Simulation summary

When K₀.₅Na₀.₅NbO₃/SrGeO₃, pseudomorphic on SrTiO₃(001) is calculated with a dielectric-dependent hybrid+SOC, the hole barrier from K₀.₅Na₀.₅NbO₃ into SrGeO₃ is -0.211 eV, the calculated Eg(K₀.₅Na₀.₅NbO₃) is 3.110 eV and the calculated Eg(SrGeO₃) is 2.206 eV.
When Ca₄Sb₂O(001) deposited on SnF₄(001) is calculated with r²SCAN+rVV10 with HSE06 band edges, the hole barrier from Ca₄Sb₂O into SnF₄ is 5.78 eV and the electron barrier from SnF₄ into Ca₄Sb₂O is 1.60 eV.
When the interface between a-Al₀.₅Si₀.₅O₀.₇N₀.₇ and GaN is calculated with r²SCAN (remark: a learned potential made the glass), the volumetric mass density of the gate dielectric is 2.599 g cm⁻³ and the gate dielectric optical permittivity ε_opt is 3.024.
When HfC(100)/Fe₃Al₂Si₃(001) is calculated with r²SCAN+rVV10, the minimum distance across the interface d_min is 1.84 Å and the interface dipole potential step ΔV is -0.31 eV.
We ran r²SCAN+rVV10 on the 2D heterostructure HfS₂/SiH and found that its interlayer adhesion energy is 8.70 meV Å⁻², its d_int is 2.648 Å and its potential step due to the interface dipole is 0.023 eV.
When the Pt₂Si(101)/Ta₃N₅(023) interface is calculated with r²SCAN+rVV10 with HSE06 band edges (remark: this method failed a lab check: a barrier's change between two metals on one substrate), the n-type Schottky barrier is 0.21 eV and the p-type Schottky barrier is 2.02 eV.
We ran r²SCAN on a-Al₂O₃ with a MgNb metal gate (remark: a learned potential made the glass) and found that its vacuum work function of the electrode cleaved from the insulator is 3.381 eV and its work of adhesion Wad for rigid separation is 1.717 J m⁻².
When SrTiO₃/BiAl₀.₂₅Sc₀.₇₅O₃, pseudomorphic on KTaO₃(001) is calculated with a dielectric-dependent hybrid+SOC (remark: this method failed a lab check: barrier for electrons), the electron barrier from SrTiO₃ into BiAl₀.₂₅Sc₀.₇₅O₃ is 0.324 eV.
We ran r²SCAN+rVV10 on Re(0001) on NiGe(011) (MnP structure) and found that its work of separation W_sep is 3.22 J m⁻², its work of adhesion (lesser of the work of separation and twice the metal surface energy) is 3.22 J m⁻², its wetting angle is 90 degrees and its metal–substrate distance is 1.95 Å.
We ran r²SCAN+rVV10 with HSE06 band edges on CaSb₂O₆(101̄1) deposited on SnSe₂(0001) and found that its hole barrier from CaSb₂O₆ into SnSe₂ is -1.92 eV and its electron barrier from SnSe₂ into CaSb₂O₆ is 1.61 eV.
When the MoP(101̄0)/Bi₂Al₄O₉(100) interface is calculated with r²SCAN+rVV10 with HSE06 band edges (remark: this method failed a lab check: a barrier's change between two metals on one substrate), the n-type Schottky barrier is 2.84 eV and the p-type Schottky barrier is 1.02 eV.
When ThN(111)/As₂S₃(010) is calculated with r²SCAN+rVV10, the minimum distance across the interface d_min is 2.81 Å and the interface dipole potential step ΔV is -0.13 eV.